DFT results

* NdCoSi [P4/nmm]: DFT-r2SCAN maximum atomic-sphere spin moment excluding 4f moments 0.87 Bohr magnetons
* Co8RhS8 [Fm-3m]: DFT-r2SCAN (remark: metallic, and in good metals electrons carry most of the heat) B/G ratio 1.64, longitudinal sound velocity 6.03 km s⁻¹, transverse speed of sound 3.50 km s⁻¹, average elastic wave velocity vm 3.88 km s⁻¹, θD 480 K, minimum lattice thermal conductivity 1.2 W/(m·K)
* Zr2Mn5AlB2 [P4/mbm]: DFT-r2SCAN Fermi-level density of states 0.53 per eV per atom
* LaPtGe [I41md]: DFT-r2SCAN ΔEf -1.2 eV per atom
* MgIn3Ga [P-1]: DFT-r2SCAN closest In–Ga contact distance 2.89 angstrom, closest Mg–Ga contact distance 2.94 angstrom, nearest-neighbour In–In distance 3.04 angstrom
* nickel niobate (NiNb2O6) [P321]: r²SCAN+U Ni 3d electron count per atom (filled states) 8.2, centre of gravity of the occupied Ni 3d states with respect to the top of the valence band -2.42 eV, Nb 4d electron count per atom (filled states) 2.5, centre of gravity of the occupied Nb 4d states with respect to the top of the valence band -4.04 eV, O 2p electron count per atom (filled states) 4.9, centre of gravity of the occupied O 2p states with respect to the top of the valence band -2.82 eV
* BaSrIn [Pnma]: DFT-r2SCAN interband ε2 at 0.5 eV 32, interband ε2 at 0.75 eV 30, interband ε2 at 1 eV 21, interband ε2 at 1.25 eV 19, interband ε2 at 1.5 eV 21, interband ε2 at 2 eV 12
* Pt3Sb [I4/mmm], 121Sb Mössbauer spectrum: DFT-r2SCAN Sb Mössbauer shift δ (w.r.t. InSb) 0.15 mm/s, Mössbauer quadrupole coupling of antimony -1.75 mm/s, principal EFG component Vzz at the Sb site 3.99 ×10²¹ V/m², asymmetry parameter of the electric field gradient at Sb 0.00
* WFe4Al5 [P4/mmm]: DFT-r2SCAN d(log moment)/d(log volume) 1.00, bulk modulus 150 GPa
* Sc2V4Si3C3 [C2/c]: DFT-r2SCAN average partial charge on scandium by Bader partitioning 1.58 e, average partial charge on vanadium by Bader partitioning 1.25 e, average partial charge on silicon by Bader partitioning -0.93 e, average partial charge on carbon by Bader partitioning -1.79 e
* Ta3Cu3N [Fd-3m]: DFT-r2SCAN Ta 5d contribution to N(EF) in states per eV per Ta atom 0.78, Cu 3d contribution to N(EF) in states per eV per Cu atom 0.17, N 2p contribution to N(EF) in states per eV per N atom 0.083
* C12H17IO3 [P21]: r²SCAN+rVV10 average electron effective mass 4.60 m₀
* VMoNiIr [Pmmm]: DFT-r2SCAN interband ε2 at 0.5 eV 63, interband ε2 at 0.75 eV 54, interband ε2 at 1 eV 48, interband ε2 at 1.25 eV 51, interband ε2 at 1.5 eV 43, interband ε2 at 2 eV 43
* BiAlCrO6 [P42nm]: DFT-r2SCAN Cr-projected spin moment magnitude from a calculation with spin-orbit coupling 1.67 Bohr magnetons
* InSn2Se3 [Immm]: r²SCAN+rVV10 principal EFG component Vzz at the In site -0.87 ×10²¹ V/m², asymmetry parameter of the electric field gradient at In 0.02, modulus of the indium nuclear quadrupole coupling e²Qq/h 16.3 MHz, highest-frequency In NQR line 2.71 MHz, principal EFG component Vzz at the Sn site -0.35 ×10²¹ V/m², asymmetry parameter of the electric field gradient at Sn 0.19
* rhombohedral boron carbide [R-3m]: DFT-r2SCAN elastic constant C11 523 GPa, elastic constant C12 113 GPa, elastic constant C13 72.0 GPa, elastic constant C33 547 GPa, elastic constant C44 155 GPa, elastic constant C14 17.3 GPa